Computed values

Crystal	Symmetry	Case	Theory	Remark	Result
TiSi2	Cmcm, No. 63	V_Si^{0}, energetically preferred site on the Si sublattice, atom removed to a reservoir of elemental silicon	RPBE on rescaled r2SCAN geometries	not checked against measurements	defect formation enthalpy ΔHf 0.70 eV
two-atom system of uncharged W and Bi in free space	-	zero of energy at infinitely separated atoms, lowest electronic state obtained	scalar-relativistic LDA	not checked against measurements	pair interaction energy at an interatomic distance of 0.45 Å 8038.3 eV; pair interaction energy at an interatomic distance of 0.5 Å 5575.2 eV; pair interaction energy at an interatomic distance of 0.6 Å 2883.7 eV; pair interaction energy at an interatomic distance of 0.7 Å 1608.0 eV; pair interaction energy at an interatomic distance of 0.8 Å 937.3 eV; pair interaction energy at an interatomic distance of 0.9 Å 566.9 eV
CHC(ads) → C2(ads) + H(ads) on Si-terminated CoSi2(111)	-	-	harmonic transition-state theory on r2SCAN+rVV10//rev-vdW-DF2	the same calculation in rev-vdW-DF2 missed its lab check on barriers	log10 of the forward rate coefficient in s⁻¹ at 200 °C -1.0; log10 of the forward rate coefficient in s⁻¹ at 300 °C 1.5; log10 of the forward rate coefficient in s⁻¹ at 400 °C 3.3; log10 of the reverse rate constant in s⁻¹ at 300 °C, per site at unit coverages 4.4
adsorbed Co cluster of size n = 6 on Mo(110)	-	best structure from the search, no reaction with the substrate	r2SCAN+rVV10	this method missed its lab check; its magnetic state differs between methods	Eb = [n E_adatom/slab − E_cluster/slab − (n − 1) E_slab]/n 0.36 eV; energy to remove one atom from the cluster as an isolated adatom 0.61 eV; E_bind per atom, free-atom reference (positive = stable) 4.59 eV; energy required to break up into separate 4- and 2-atom clusters on the surface 0.74 eV; energy required to break up into separate 3- and 3-atom clusters on the surface 0.96 eV
diamond-cubic Ge	Fd-3m	O on Ge's site, charge -1, 1 unpaired electron, O relaxed off the site, like an interstitial beside a vacancy, no free-carrier scattering, 1e20 defects/cm³, 300 K, relaxation-time approximation	PBEsol (partly with r2SCAN force constants) + T-matrix and Boltzmann transport	the same calculation in r2SCAN missed its lab check on dopants that give free carriers; leaves out scattering by the defect's spin or reorientation; from a small supercell, whose images affect the defect strongly; the host's gap nearly or wholly closes in this functional; rough, as an atom is too loosely held to be harmonic; the force constants are rough; sensitive to a small gap between the defect's levels	ν at 50% cumulative κL 0.78 THz; mean free path below which phonons carry 50% of the heat 440 nm
N on O's site in amorphous In-Ga-Zn oxide (In:Ga:Zn = 3:2:1)	-	at an O site originally bonded to In at 2.08 Å, In at 2.13 Å, In at 2.27 Å	DD-PBE0	a learned potential made the glass; not checked against measurements, and a related check on crystals missed; one site in one model	reaction energy Er for occupying the vacant O site from ½N2 (charge state going from 0 to -1, electron chemical potential at the CBM, negative if downhill) 0.33 eV; reaction energy Er for occupying the vacant O site from ½N2 (charge state going from +2 to -1, electron chemical potential at the CBM, negative if downhill) -0.97 eV
gaseous zirconium tetrachloride (ZrCl4)	-	Cl atom (bonded to Zr; one of 4 alike), free gas-phase molecule	r2SCAN+rVV10	-	Cl-Zr bond distance 2.32 angstrom
HfCp(NMe2)3 adsorbed on bare Ir(111)	-	molecularly adsorbed at 0.98 per nm²	vdW-DF2	the same calculation in r2SCAN+rVV10 missed its lab check	energy of adsorption, negative when adsorption is favorable -1.09 eV
amorphous oxide with a metal composition of In:Ga:Zn = 1:1:4	-	O atom (of a hydroxyl; neighbours Zn at 2.01 Å (which has 4 O), Zn at 2.09 Å (5 O), In at 2.21 Å (6 O); H at 0.974 Å; 0.97 Å from the defect) at interstitial H (charge +1; as a hydroxyl; nearest metals Zn at 2.3 Å, Zn at 2.5 Å, Zn at 2.5 Å, In at 2.6 Å and Ga at 2.7 Å)	LAK ΔSCF on r2SCAN geometries	a learned potential made the glass; without the cell's charged background, about 0.2 eV higher per unit of positive charge	O 1s core-level binding energy shift relative to the O average in the defect-free film 2.00 eV
2H-MoS2 (P63/mmc) with 12.5% of the Mo atoms replaced by Re (2.3×10²¹ cm⁻³)	-	bulk layered structure, periodically repeated neutral impurities, r2SCAN+rVV10 lattice of the pure host, spin-orbit coupling not included	r2SCAN on r2SCAN+rVV10 geometries	not checked against measurements; the sampled k-points may miss some valleys	Fermi level relative to the conduction band minimum of the undoped host at the same electron concentration with a jellium background 0.198 eV
clean NiAl(110)	-	surface Al atom (bonded to 6 Ni and 4 Al, and to N and Si of the adsorbate; level with the adsorbate-free surface's top heavy atom) beside reacted trisilylamine (split into H7NSi3 (on Al and Ni) and 2 × H (on Ni)), adsorbed at a surface density of 1.08 × 10¹⁴ per cm²	r2SCAN+rVV10	other products may be lower	shortest Al–Ni bond length 2.44 angstrom; d_max(Al–Ni) 2.58 angstrom; shortest Al–Al bond 2.85 angstrom; d_max(Al–Al) 2.97 angstrom; Al–N bond length to the adsorbate 2.10 angstrom; Al–Si bond length to the adsorbate 2.58 angstrom
two-atom system of uncharged C and Ni in free space	-	head-on impact, CM-frame energies, lowest electronic state obtained	scalar-relativistic LDA	not checked against measurements	minimum approach distance at an energy of 1 eV 1.155 angstrom; minimum approach distance at an energy of 3 eV 1.117 angstrom; minimum approach distance at an energy of 10 eV 1.020 angstrom; minimum approach distance at an energy of 30 eV 0.874 angstrom; minimum approach distance at an energy of 100 eV 0.686 angstrom; minimum approach distance at an energy of 300 eV 0.522 angstrom
o-HfO2 (Pca2₁, polar)	-	(011) film, in-plane biaxial strain +3%, best (lowest) unconstrained path found for reversing P in 32 f.u.	r2SCAN+rVV10	-	volume per cation site (TS) 34.12 Å3; theoretical bandgap energy (at the transition state) 4.88 eV
amorphous InGaZnO4 (cooled at 270 K/ps)	-	In atom (bonded to 5 O; to 6 O without the defect; 2.97 Å from the defect) at an O vacancy (charge +2; the missing O was bonded to 2 In, 1 Ga and 1 Zn; nearest metals In at 2.3 Å, Zn at 2.5 Å, In at 3.0 Å, Ga at 3.3 Å and Ga at 3.4 Å)	HSE06 on r2SCAN geometries	such values missed their lab check, which had only other elements; a learned potential made the glass; includes a lasting rearrangement of the glass	quadrupole coupling constant C_Q of ¹¹⁵In -142 MHz
otherwise H-terminated Si(001)-2×1	-	band of the bend of GeH bonded to three Si (2 modes per cell) at the reacting site after the step Cl* + H* → HCl(g) (with one atom from each of two neighbouring top atoms that aren't dimerised (SiH-Cl and GeH-H); each site atom also has an outer H), lateral cell size 2.4 nm²	GGA-PBEsol	not checked against measurements; the product may have lower forms	IR intensity per cell with the field normal to the surface 0.1 km/mol
FeSi-type RuSi	-	Te_Si	DD-RSH-CAM	-	nearest-neighbour Te–Ru distance, charge state +2 2.47 angstrom; Δr(Te) from the lattice site, q = +2 0.05 angstrom; nearest-neighbour Te–Ru distance, charge state +1 2.49 angstrom; Δr(Te) from the lattice site, q = +1 0.01 angstrom; nearest-neighbour Te–Ru distance, charge state 0 2.48 angstrom; Δr(Te) from the lattice site, q = 0 0.02 angstrom
breakup of an adsorbed H2 molecule into 2 surface-bound hydrogen atoms on the Si-terminated (011) face of PtSi (unit cell edges b < a < c)	-	-	optB88-vdW//rev-vdW-DF2	not checked against measurements	ΔE of reaction with adsorbates at infinite separation -1.20 eV
decomposition of O3* to O2* + O* over Ru(0001) in the presence of coadsorbed cyclopentadienyl (Cp) at 1.9 nm⁻²	-	simulation cell of 1.59 nm² in the surface plane	RPBE//rev-vdW-DF2	no saddle, as the path falls straight to the products; a reactant or product has no intact minimum	E_max(proposed path) − E(gas-phase reactant) -2.65 eV
amorphous In-Ga-Zn oxide (In:Ga:Zn = 3:1:2)	-	In atom (bonded to 6 O; to 5 O without the defect; 3.78 Å from the defect) at an O vacancy (charge 0; the missing O was bonded to 1 In, 1 Ga and 2 Zn; nearest metals Ga at 1.7 Å, Zn at 1.8 Å, Zn at 1.9 Å, In at 2.6 Å and Ga at 3.3 Å)	r²SCAN	not checked against measurements; a learned potential made the glass; with the core hole its sign may differ	In 1s BE shift (initial state only) vs. mean In BE of the defect-free film 0.10 eV; initial-state In 1s core-level binding energy shift relative to the same atom in the defect-free structure -0.20 eV
SrTiO3–LaScO3 perovskite superlattice with (111) orientation	-	m = 2 and n = 2 cation layers, stress σ = 0, P1	r2SCAN+rVV10	not checked against measurements	average distance from Sc to its bonded neighbors 2.075 angstrom; minimum bond length around Sc 2.035 angstrom; ECN of Sc 6; greatest distance of any Sc atom from its ideal site 0.04 angstrom; greatest distance of any O atom from its ideal site 0.54 angstrom
a-In-W-O with an In:W atomic ratio of 5:1	-	-	r²SCAN	a learned potential made the glass; not checked against measurements; sensitive to soft modes	ionic part of the static dielectric constant 11.2
two-atom system of uncharged Ni and Cu in free space	-	best candidate found for the electronic ground state	scalar-relativistic r2SCAN	-	HOMO level at 1.2 Å separation -3.81 eV; HOMO level at 1.3 Å separation -3.77 eV; HOMO level at 1.4 Å separation -3.76 eV; HOMO level at 1.5 Å separation -3.84 eV; HOMO level at 1.6 Å separation -3.64 eV; HOMO level at 1.8 Å separation -3.43 eV
H interstitial near the interfaces of a Hf0.5Zr0.5O2/SiO2/Si(001) gate stack	-	1.4 Å into the amorphous Hf0.5Zr0.5O2 from interface 3, the second interface of SiO2 with Hf0.5Zr0.5O2, bonded to 1 O at charge +1, bonded to 1 Hf + 1 Zr at charge -1	HISS	one site in one model; shallow levels aren't counted	thermodynamically stable charge state with the Fermi level at the Si valence band maximum 1 e; charge state of lowest formation energy at the Si conduction band minimum -1 e
gas-phase electron-impact dissociative ionization RuH2F + e⁻ → H⁺ + RuHF + 2e⁻	-	-	ωB97M-V//ωB97X-D3(BJ)	not checked against measurements; a species has a lower, rearranged form; a ground state's spin is unsure	thermodynamic threshold energy at 0 K 15.90 eV